Simulation summary

Q: What does harmonic transition-state theory on RPBE//rev-vdW-DF2 give for decomposition of adsorbed CH2C(O)CHCCHC to adsorbed CCHCCHCO and adsorbed CH2 on the Rh(111) surface?
A: The log10 of the forward rate constant in s⁻¹ (200 °C) is 3.6, the log10 of the forward rate constant in s⁻¹ (300 °C) is 5.4, the log10 of the forward rate constant in s⁻¹ (400 °C) is 6.7 and the log10 of the backward rate constant in s⁻¹ (300 °C, per site at unit coverages) is 6.1.

Q: What does LDA + Kubo-Greenwood on PBEsol geometries give for a random distribution of interstitial oxygen in tantalum (Ta) in #229 (6.0 per 100 lattice sites, atoms at rest, averaged over directions) (remark: not checked against measurements)?
A: The residual resistivity is 28.1 μΩ cm and the residual resistivity per defect concentration is 4.7 μΩ cm per % of sites.